DFT results

formula, symmetry, system, functional, result
GaAl₂As₃, Imm2, pressure: 2 GPa, r²SCAN, largest Al–ligand distance in the first coordination shell 2.437 angstrom; dilatation ΔV/V -2.489 %
Ba₂Sr₂P₂O, I4/mmm, biaxially strained by -1% in the (001) plane, HSE06, softest optical mode frequency at q = 0 (negative if unstable) 58.82 cm^-1